Simulation summary

r2SCAN+rVV10 gives the (100) facet of Ba<sub>3</sub>GeO (No. 62) (terminated by 2 Ba over Ge) a displacement of surface barium atoms away from the middle of the slab of -0.27 Å.

r2SCAN+U gives the (101) facet of AgFe(SO<sub>4</sub>)<sub>2</sub> (No. 12) (terminated by O over O and 2 O) a displacement of surface oxygen atoms away from the middle of the slab of 0.31 Å.

r2SCAN meta-GGA predicts that the (10-1) facet of rubidium ozonide (No. 14) (terminated by O over Rb) has a displacement of surface oxygen atoms away from the middle of the slab of -0.03 Å.

r2SCAN meta-GGA gives the (110) facet of CrB-type ScGa (terminated by Sc over Ga) a displacement of surface scandium atoms away from the middle of the slab of -0.35 Å.

r2SCAN meta-GGA gives the (10-1) facet of Ti<sub>3</sub>C<sub>2</sub>O (No. 12) (terminated by Ti<sub>3</sub>C<sub>2</sub>O over Ti<sub>3</sub>C<sub>2</sub>O) a displacement of surface oxygen atoms away from the middle of the slab of -0.01 Å and a displacement of surface carbon atoms away from the middle of the slab of 0.04 Å.

r2SCAN meta-GGA predicts that the (100) facet of Ba<sub>3</sub>B<sub>6</sub>O<sub>11</sub>F<sub>2</sub> (No. 4) (terminated by O over 2 Ba) has a displacement of surface oxygen atoms away from the middle of the slab of 0.07 Å.

r2SCAN meta-GGA predicts that the (001) facet of Nb<sub>2</sub>P<sub>4</sub>O<sub>15</sub> (No. 4) (terminated by O over O, O, O and Nb) has a displacement of surface oxygen atoms away from the middle of the slab of 0.25 Å.

r2SCAN meta-GGA predicts that the (001) facet of ScB<sub>2</sub>C<sub>2</sub> (No. 55) (terminated by half a layer of Sc over B<sub>2</sub>C<sub>2</sub>) has a displacement of surface scandium atoms away from the middle of the slab of -0.21 Å.

r2SCAN meta-GGA gives the (131) facet of SrCa<sub>5</sub>O<sub>6</sub> (No. 12) (terminated by SrCa<sub>5</sub>O<sub>6</sub> over SrCa<sub>5</sub>O<sub>6</sub>) a displacement of surface oxygen atoms away from the middle of the slab of -0.06 Å, a displacement of surface calcium atoms away from the middle of the slab of -0.06 Å and a displacement of surface strontium atoms away from the middle of the slab of 0.13 Å.

r2SCAN+U predicts that the (100) surface of Nb9WO25 (C2) (ending in O over Nb, O (out of NbO), half a plane of O, Nb (out of NbO), O, O and O) has a displacement of surface oxygen atoms away from the middle of the slab of 0.22 Å.

r2SCAN meta-GGA predicts that the (110) surface of gamma-Au5Zn8 (I-43m) (ending in AuZn over Au2Zn2) has a displacement of surface zinc atoms away from the middle of the slab of 0.30 Å and a displacement of surface gold atoms away from the middle of the slab of -0.26 Å.

r2SCAN meta-GGA gives the (100) facet of Sc<sub>3</sub>Ni<sub>2</sub>Si<sub>3</sub> (No. 63) (terminated by Sc<sub>3</sub>Ni<sub>2</sub>Si<sub>3</sub> over Sc<sub>3</sub>Ni<sub>2</sub>Si<sub>3</sub>) a displacement of surface scandium atoms away from the middle of the slab of -0.05 Å and a displacement of surface nickel atoms away from the middle of the slab of -0.15 Å.

r2SCAN meta-GGA predicts that the (110) facet of L12 TaIr<sub>3</sub> (terminated by half a layer of Ir over TaIr) has a displacement of surface iridium atoms away from the middle of the slab of -0.17 Å.

r2SCAN meta-GGA gives the (112) facet of BaAu<sub>2</sub>InSn (No. 129) (terminated by AuIn over Ba<sub>2</sub>Au<sub>2</sub>Sn<sub>2</sub>) a displacement of surface gold atoms away from the middle of the slab of -0.62 Å and a displacement of surface indium atoms away from the middle of the slab of -0.02 Å.

r2SCAN meta-GGA gives a (101) slab of Pd2HoGe2 (I4/mmm, No. 139) (terminated by a half-occupied layer of Ho, with Pd beneath) a displacement of surface holmium atoms away from the middle of the slab of -0.52 Å.

r2SCAN meta-GGA gives the (110) facet of columbite calcium metaniobate (terminated by O over O and Nb) a displacement of surface oxygen atoms away from the middle of the slab of 0.08 Å.

r2SCAN meta-GGA gives the (010) facet of Ba<sub>2</sub>Ca<sub>3</sub>Mg<sub>2</sub> (No. 65) (terminated by Ba over Mg) a displacement of surface barium atoms away from the middle of the slab of -0.01 Å.

r2SCAN meta-GGA predicts that the (110) facet of gadolinium dihydride (No. 225) (terminated by GdH<sub>2</sub> over GdH<sub>2</sub>) has a displacement of surface gadolinium atoms away from the middle of the slab of -0.20 Å and a displacement of surface hydrogen atoms away from the middle of the slab of 0.05 Å.

r2SCAN meta-GGA gives the (130) surface of Cr3C2 (Cmcm) (ending in Cr over C) a displacement of surface chromium atoms away from the middle of the slab of -0.24 Å.

r2SCAN meta-GGA predicts that the (100) surface of Pt3AgZn2 (P4/mmm) (ending in half a plane of Pt over AgZn2) has a displacement of surface platinum atoms away from the middle of the slab of -0.28 Å.

r2SCAN meta-GGA gives the (001) surface of K3NS2O6·H2O (P-1) (ending in H over KO) a displacement of surface hydrogen atoms away from the middle of the slab of -0.42 Å.

r2SCAN meta-GGA predicts that the (001) surface of CaCuF4 (I4/mcm) (ending in half a plane of Cu over 2 F) has a displacement of surface copper atoms away from the middle of the slab of -0.95 Å.

r2SCAN meta-GGA gives the (100) surface of Tb3Cu3Sb4 (I-43d) (ending in half a plane of Tb2Cu2 over 2 Sb) a displacement of surface terbium atoms away from the middle of the slab of -0.30 Å and a displacement of surface copper atoms away from the middle of the slab of -0.36 Å.

r2SCAN meta-GGA predicts that the (100) facet of Au<sub>4</sub>Al (No. 198) (terminated by Au over Au, Au and Al) has a displacement of surface gold atoms away from the middle of the slab of -1.11 Å.